DFT results

| crystal | space group | theory | result |
|---|---|---|---|
| tetragonal AsLa3P2 | I4/mmm, no. 139 | r2SCAN+rVV10 | shear modulus 47.2 GPa; Young's modulus 117 GPa; Poisson ratio 0.24; density 5.42 g/cm³; hydrostatic bulk modulus 75.7 GPa; universal anisotropy index 0.67 |
| rhombohedral Co-Ni-Cu compound CoNi3Cu | R3m, no. 160 | r2SCAN meta-GGA | volume 10.7 Å³/atom |
| ZrTi | Amm2 | r2SCAN meta-GGA | states at the Fermi level per eV per atom of its element (Zr 4d) 0.70; states at the Fermi level per eV per atom of its element (Ti 3d) 0.77 |
| LaNiPoO6 | C2 | r2SCAN+U | quadrupole coupling size (Ni) 21.7 MHz; highest NQR line (Ni) 10.8 MHz; field gradient Vzz (Po) 12.4 ×10²¹ V/m²; field gradient's asymmetry (Po) 0.30 |
| orthorhombic Fe-Co compound Fe7Co | Pmmm, no. 47 | r2SCAN meta-GGA | formation energy -0.07 eV/atom |
| tetragonal tantalum nitride Ta8N | P42/mnm, no. 136 | r2SCAN meta-GGA | states at Fermi level with spin-orbit coupling 0.73 per eV per atom; cohesive energy with spin-orbit coupling 7.56 eV/atom |
| tetragonal GeIn4Sb2Te | I-42m, no. 121 | r2SCAN+rVV10 | band centre from the valence band top (filled shells, Te 5s) -11.52 eV; electrons per atom (filled shells, Te 5p) 4.3; band centre from the valence band top (filled shells, Te 5p) -2.99 eV |
| Cs2VTe2Se | C2/m | HSE06 hybrid DFT | sizes of the largest moments within atomic spheres (V) 0.87 μB |
| Fr2EuP2O7 | C2/c | r2SCAN meta-GGA | site moments (Eu) 6.77 μB |
| orthorhombic ordered Zr1.5Ti0.5In | Cmmm, no. 65 | r2SCAN meta-GGA | formation energy -0.28 eV/atom |
| V15Rh | Pm-3m | r2SCAN meta-GGA | formation energy -0.11 eV/atom |
| trigonal BiCoO8P2 | P-3m1, no. 164 | r2SCAN+U shifted to the HSE06 gap | refractive index at long wavelengths 2.07; electronic permittivity 4.27; refractive index at 589 nm 2.33; birefringence at long wavelengths 0.072; birefringence at 589 nm 0.105; onset of direct absorption at 1 per μm 2.33 eV |
| La2IrSi2 | C2/m | r2SCAN meta-GGA | plasma frequency 2.50 eV; rms Fermi velocity 2.67 ×10⁵ m/s; resistivity times mean free path 24.0 ×10⁻¹⁶ Ω m²; lowest plasma frequency 1.95 eV; highest plasma frequency 2.80 eV; resistivity times mean free path along best axis 20.3 ×10⁻¹⁶ Ω m² |
| hexagonal scandium vanadium germanide ScV6Ge6 | P6/mmm, no. 191 | r2SCAN meta-GGA | nearest neighbours (V–Ge) 2.58 Å; nearest neighbours (Sc–Ge) 2.76 Å |
| TiNbSn4 | I4/mcm | r2SCAN meta-GGA | interband ε2 (0.5 eV) 47; interband ε2 (0.75 eV) 50; interband ε2 (1 eV) 42; interband ε2 (1.25 eV) 31; interband ε2 (1.5 eV) 25; interband ε2 (2 eV) 17 |
| orthorhombic vanadium technetium oxide VTc2O9 | Cmc21, no. 36 | r2SCAN+rVV10 | energy above hull 8 meV/atom; cohesive energy 5.39 eV/atom; density 3.69 g/cm³ |